Computed values

amorphous Ga₂O₃, O atom (bonded to 3 Ga; 3.93 Å from the defect) at an O vacancy (charge 0; the missing O was bonded to 2 Ga; nearest metals Ga at 1.4 Å, Ga at 1.6 Å, Ga at 2.7 Å, Ga at 3.6 Å and Ga at 3.6 Å) | r2SCAN meta-GGA (remark: not checked against measurements; a learned potential made the glass; with the core hole its sign may differ) | initial-state O 1s binding energy relative to the average for oxygen in the defect-free film: -0.38 eV | defect-induced initial-state shift in the O 1s binding energy of the same atom: -0.06 eV
paratellurite (TeO₂), Gd on the Te site | r2SCAN meta-GGA | net atomic charge of Gd from Bader analysis, defect charge state +2: 2.28 e | net atomic charge of Gd from Bader analysis, defect charge state +1: 2.30 e | net atomic charge of Gd from Bader analysis, defect charge state -1: 2.27 e